EAM (force field) run on Mg3Au(0001) (space group P6_3/mmc), 4.2-Å-thick slab finished: surface energy = 0.4 J/m²
DFT-PBEsol run on TlZn (space group Amm2) finished: volume = 23 Å³ per atom
DFT-PBE run on ReCoB, (100)-cut slab, ca. 8 Å thick, outermost cobalt exchanged for palladium finished: density of states within about 0.2 eV of the Fermi level = 0.663 states/eV per atom
DFT-PBEsol run on ordered Ta0.5Nb0.5P (space group Pmm2) (remark: doubtful: the average over energy may be far from the value at the Fermi level itself, and can even change the other way) finished: density of states within about 0.4 eV of the Fermi level = 0.235 states/eV per atom
DFT-PBEsol run on ZrSnS4(110) (space group Imma), 7.6-Å-thick slab finished: ionization energy = 6.0 eV
DFT-PBEsol run on beta-SbO2(001), 6.5-Å-thick slab finished: mean distance to the nearest neighbour = 1.955 Å, distance between the film's outermost nuclei = 6.471 Å, shortest distance between two atoms = 1.931 Å
DFT-PBE run on W2MoGe3Si3(010) (space group Cm), 4.6-Å-thick slab finished: surface energy = 1.8 J/m²
PBE+D3(BJ) run on ordered AlP0.75As0.25(11-20) (space group R3m), 9.8-Å-thick slab (remark: doubtful: it includes the strain energy of another functional's geometry) finished: surface energy = 1.1 J/m²
DFT-PBEsol run on ZrNbN2 (space group P-6m2) finished: lattice constant a = 3.042 Å, lattice constant c = 5.517 Å
DFT-PBEsol run on SrNi2Ge2 (space group I4/mmm), (101) surface, 11.5 Å film finished: surface energy = 1.2 J/m²
SevenNet-l3i5 (machine-learned potential) run on Li2TaNbO6 (space group R3), neutral Li-on-Ta antisite, 40-atom cell, from the pure elements finished: formation energy = 12.1 eV
r2SCAN+SOC run on Cu3Sn(0001) (space group P6_3/mmc), 6.3-Å-thick slab (remark: doubtful: the k-mesh, or the interpolation on it, may be too coarse) finished: work function = 4.7 eV
DFT-PBEsol run on ordered Cd0.25Hg0.25Zn0.5Se0.5S0.5 (space group Pm) finished: mean distance from S to its 4 nearest neighbours = 2.445 Å, mean distance from Se to its 4 nearest neighbours = 2.533 Å
SevenNet-l3i5 (machine-learned potential) run on ZnPbNP (space group P3m1) finished: volume = 20 Å³ per atom
WC run on hexagonal Laves phase ZrAl2, neutral carbon interstitial, 36-atom simulation cell finished: density of states within about 0.4 eV of the Fermi level = 0.386 states/eV per atom
MS2 run on Al3Co (space group Pm-3m) (remark: doubtful: it includes the strain energy of another functional's geometry) finished: energy of mixing from Al and Co in the Fm-3m structure = -167.7 meV/atom
GFN1-xTB (tight binding) run on ordered Al0.5Ga0.5P0.25As0.5Sb0.25 (space group Cm) finished: shear modulus (Hill average) = 28.05 GPa, Young's modulus (Hill average) = 73.36 GPa, highest zone-centre vibration of the computed cell = 376.3 cm⁻¹, energy of mixing from Ga4PAs2Sb and Al4PAs2Sb in the Cm structure = -30.62 meV/atom
DFT-PBE run on ordered Sn0.5Ge1.5SiN4 (space group Pm), neutral copper interstitial, 28-atom simulation cell finished: largest shift of a host atom = 2.143 Å
DFT-r2SCAN run on PaC2(001) (space group I4/mmm), 6.1-Å-thick slab finished: work function = 4.0 eV
DFT-PBEsol run on RhAlO3 (space group P63/mmc) finished: lattice constant a = 3.121 Å, lattice constant c = 11.71 Å
PBE+D3(BJ) run on ordered WS0.25Se1.75 (space group P3m1), gallium dopant on a tungsten site (site 1 of 4), on 1 of 12 sublattice sites finished: lattice constant a = 3.289 Å, lattice constant c = 25.34 Å, mean distance from the doped site to its 6 nearest neighbours = 2.611 Å, change in volume per atom = 1.202 %
DFT-PBEsol run on MnBi (space group P63/mmc), (10-10) surface, 7.5 Å film finished: work function = 4.4 eV
rev-vdW-DF2 run on Tl3As5O9 (space group P31m), 2D slab, 1-layer finished: cleavage energy = 0.8 J/m²
rev-vdW-DF2 run on ZrBr (space group R-3m) finished: formation energy = -1.2 eV per atom
DFT-PBEsol run on δ′-NbN (space group P63/mmc), (10-10) surface, 10.2 Å film finished: density of states within about 0.2 eV of the Fermi level = 0.495 states/eV per atom
DFT-PBEsol run on ordered Mg0.2Zn0.8O (space group R3m), neutral oxygen vacancy (site 3 of 5), 30-atom simulation cell finished: mean outward shift of the defect site's first shell of neighbours = -0.127 Å, largest shift of a host atom = 0.178 Å
rev-vdW-DF2 run on In3GaSbBi3 (space group Pmm2) finished: formation energy = 0.0 eV per atom
PET-MAD-S 1.6+D3(BJ) (machine-learned potential) run on ordered ZnSn0.5Ge0.5S3 (space group R3) finished: shear modulus (Hill average) = 27.80 GPa, Young's modulus (Hill average) = 75.69 GPa, highest zone-centre vibration of the computed cell = 366.1 cm⁻¹
DFT-PBEsol run on gupeiite (Fe3Si), (110) slab, 7.8-Å-thick slab finished: work function = 4.9 eV
PET-OMat-S+D3(BJ) (machine-learned potential) run on GeSSe (space group P3m1), 2D slab, 3-layer-thick film finished: cleavage energy = 0.4 J/m²
DFT-r2SCAN run on GeC(11-20) (space group R-3m), 9.8-Å-thick slab (remark: doubtful: it includes the strain energy of another functional's geometry) finished: surface energy = 1.6 J/m²
DFT-PBE run on ordered PbS0.25Se0.75(110) (space group P4/mmm), 9.1-Å-thick slab (remark: doubtful: it includes the strain energy of another functional's geometry) finished: surface energy = 0.3 J/m²